amorphous phase of InGaZnO$_{4}$ (270 K/ps quench), Zn atom (bonded to 4 O; 3.20 Å from the defect) at an O vacancy (charge +2; the missing O was bonded to 1 In, 1 Ga and 1 Zn; nearest metals Zn at 1.7 Å, In at 2.1 Å, Ga at 2.9 Å, Zn at 3.2 Å and Zn at 3.5 Å) by LAK on r2SCAN geometries (remark: such values missed their lab check; a learned potential made the glass; includes a lasting rearrangement of the glass) => C_Q (e²qQ/h) of ⁶⁷Zn -25.4 MHz